Calculated properties

SrCuTeF (P4/nmm), N on Te's site; hybrid DFT (HSE06); trap level E$_t$ − E$_v$ (−1/0) 0.57 eV; trap depth E$_c$ − E$_t$ (−1/0) 1.98 eV